Q: What does DFT-r2SCAN give for Cs₂TiBr₄Cl₂ [I4/mmm] (remark: without LO-TO splitting)?
A: The highest phonon wavenumber at q = 0 (without LO–TO splitting) is 332 cm^-1.

Q: What does DFT-r2SCAN give for LaCuGa₂ [R3̄m] (remark: without LO-TO splitting)?
A: The highest phonon wavenumber at q = 0 (without LO–TO splitting) is 206 cm^-1.